Computed values

Crystal	Space group	Functional	Result
LuWO$_{4}$	P2/c, monoclinic	DFT-r2SCAN	minimum optical phonon frequency ω$_{min}$ at the Γ point (imaginary modes negative) 81.98 cm⁻¹
LuClI$_{2}$	P2$_{1}$/m, monoclinic	r2SCAN+D3(BJ)	calculated E$_{gap}$ 2.9 eV